According to HSE06 ΔSCF on r²SCAN+rVV10 geometries, a Si atom (in Cl5H5HfN3Si2; bonded to 2 N, 2 Cl and Si) of the adsorbed product of the step Hf-N-H* + Si2Cl6 → Hf-N-Si(SiCl3)Cl2* + HCl (earlier: HfCl4 binds at N-H and loses Cl as HCl, then NH3 replaces the grafted group's Cl with NH2, releasing HCl (three times); SiCl3 = trichlorosilyl) on (0001) surface of β-Si3N4 with NH2 and NH coverages of 6.0 and 6.0 nm⁻² (adsorbed at an areal density of 0.67/nm²) (remark: not checked against measurements; the product may have lower forms) has a core-level Si 2p3/2 binding-energy shift (relative to Si bonded to 3 Cl and Si in gaseous Si2Cl6) of -4.28 eV.